Compound	Space group	Case	Method	Remark	Result
GaSeCl	P21/m	-	HSE06+D3	without LO-TO splitting	ω_max(Γ) 426 cm-1
HfCo₃Zn₂	No. 123	-	LDA	doubtful: it includes the strain energy of another functional's geometry	formation energy per atom -0.24 eV per atom
TiGeO₄	No. 88	-	MS1	-	volume per atom 9.5 A^3/atom
BaCa	No. 65	-	r2SCAN+D3(BJ)	-	density of electronic states g(E) within roughly 0.2 eV on either side of the Fermi level 1.255 states/eV per atom; avg. Fermi velocity v_F 2.874 10⁵ m/s; unscreened plasma energy averaged over polarisation directions 2.607 eV
CoInSi	No. 11	+3% biaxial strain in the (010) plane	r2SCAN	without LO-TO splitting	ω_max(Γ) 402 cm-1
HfAuNiZn	F-43m	-	PET-OMat-S (machine-learned potential)	-	formation energy per atom -0.39 eV per atom
FrRhF₆	No. 148	-	r2SCAN	without LO-TO splitting	ω_max(Γ) 640 cm-1
Co₃PtN	No. 221	-	r2SCAN+rVV10	-	magnetic moment 1.11 μB/atom